HSE06-D3(BJ)//r2SCAN+rVV10 run on methylated amorphous SiO2 (a model of SiOCH), with 2.8 Si-CH3 and 1.4 OH per nm², (2,4-dimethylpentadienyl)(ethylcyclopentadienyl)ruthenium adsorbed on a full inhibitor layer of (dimethylamino)trimethylsilane (bound by SiMe3(NMe2) + H* → SiC3H9* + C2H7N; 0.7 per nm²), 1.45 nm² cell (remark: not checked against measurements; one patch of a glass that a learned potential made; the slab may have a lower form) finished: adsorption energy of the intact molecule, negative when bound = -0.77 eV